Calculated properties

GaInTiZn (Pmmm, no. 47) | r2SCAN meta-GGA | average QTAIM atomic volume of Ti: 11.9 Å^3 | average QTAIM atomic volume of Zn: 16.1 Å^3 | average QTAIM atomic volume of In: 20.3 Å^3 | average QTAIM atomic volume of Ga: 18.6 Å^3
YScPt4In2 (P-6m2) | r2SCAN meta-GGA | per-atom electron population of the occupied Y(4d) states: 2.0 | occupied Y 4d band center relative to the Fermi level: -2.81 eV | per-atom electron population of the occupied Sc(3d) states: 1.7 | occupied Sc 3d band center relative to the Fermi level: -2.49 eV | per-atom electron population of the occupied Pt(5d) states: 9.0 | occupied Pt 5d band center relative to the Fermi level: -3.30 eV
Ag3Zn2F8 (C2/m) | r2SCAN meta-GGA | K0: 29 GPa
Cl₈Li₃Tl₃V (R-3m, no. 166) | r²SCAN+U+rVV10 shifted to the HSE06 gap | n(0): 1.95 | high-frequency relative permittivity: 3.78 | n(589 nm): 2.01 | long-wavelength Δn: 0.083 | Δn at 589 nm: 0.076 | photon energy at which the direct absorption coefficient reaches 1 μm⁻¹: 4.16 eV
CeScSb (I4/mmm) | r²SCAN+rVV10 | per-atom electron population of the occupied Ce(5d) states: 2.2 | occupied Ce 5d band center relative to the Fermi level: -2.03 eV | per-atom electron population of the occupied Ce(4f) states: 1.2 | occupied Ce 4f band center relative to the Fermi level: -0.48 eV | per-atom electron population of the occupied Sc(3d) states: 1.9 | occupied Sc 3d band center relative to the Fermi level: -1.35 eV
Gd₂O₁₄STe₄ (P-1, no. 2) | r²SCAN shifted to the HSE06 gap | photon energy at which the direct absorption coefficient reaches 1 μm⁻¹: 4.96 eV | calculated optical absorption onset relative to Eg: 0.08 eV | photon energy at which the direct absorption coefficient reaches 10 μm⁻¹: 5.21 eV | coefficient of direct absorption for 589 nm light: 0.00 per μm | ideal solar cell efficiency for a 0.5 μm thick absorber with direct absorption only: 0.0 %
PdSrZn₁₁ (C2/m, no. 12) | r2SCAN meta-GGA | ε1 at 633 nm: -15 | optical dielectric constant (imaginary part, 633 nm): 19
GeTe₄V (Cmc2₁, no. 36) | r²SCAN+rVV10 | dE_g/dP: 10.7 meV/GPa | calculated band-gap deformation potential dE_g/d ln V: -0.26 eV | calculated dE_g^dir/d ln V: -0.28 eV | fractional change in magnetic moment per fractional change in volume: 0.69 | bulk modulus (K): 24.5 GPa
CsCl-type CdHo | r2SCAN meta-GGA | Im ε_inter at ħω = 3 eV: 11 | Im ε_inter at ħω = 5 eV: 3.8
Ba2ScO3Cl (P4/nmm) | r2SCAN meta-GGA | effective mass of electrons: 0.66 mₑ
Al₂(HPO₃)₃·4H₂O (P2₁, no. 4) | r2SCAN meta-GGA | E(VB) − E(VB−1): 0.00 eV
Ag₅Ba₂In₅ (Amm2, no. 38) | r2SCAN meta-GGA | unscreened free-electron (Drude) plasma energy: 3.09 eV | smallest eigenvalue of the unscreened plasma frequency tensor: 2.86 eV | lowest bulk plasmon energy: 9.47 eV | −ε′/ε″ (633 nm): 0.37 | opaque-surface solar absorptance α_sol: 38 % | light transmittance τv of a 10 nm layer: 24 %
LuPt2Cu3 (R3m) | r2SCAN meta-GGA | Im ε_inter at ħω = 3 eV: 10 | Im ε_inter at ħω = 5 eV: 9.1
F₆PuRa (R-3m, no. 166) | r2SCAN meta-GGA | valence-band effective DOS at 300 K: 1.4e+21 cm^-3 | energy separation to the next valence band of the same spin: 0.24 eV | ΔE to VB top of opposite spin: 2.58 eV
C₈H₁₄AgNO₅S (P-1, no. 2) | r²SCAN+rVV10 shifted to the HSE06 gap | n(0): 1.74 | high-frequency relative permittivity: 3.03 | n(589 nm): 1.78 | long-wavelength Δn: 0.232 | Δn at 589 nm: 0.271 | Abbe value: 26
Cd₃MnS₄ (P-43m, no. 215) | r²SCAN+rVV10 | antiferromagnetic transition temperature: 8.0 K | MFA critical temperature Tc: 18 K | Weiss temperature: -53 K | total magnon bandwidth W_mag: 3.5 meV